Computed values

AlSb (aluminium antimonide) (I-4m2), with -1.5% equibiaxial strain applied parallel to (001)
functional: DFT (LDA)
lattice constant a: 4.269 Å

VW2N3 (Amm2), (0 1 0) slab, 7.1 Å thick
functional: DFT-PBE
mean distance to the nearest neighbour: 2.083 Å
distance between the film's outermost nuclei: 5.603 Å
shortest distance between two atoms: 1.975 Å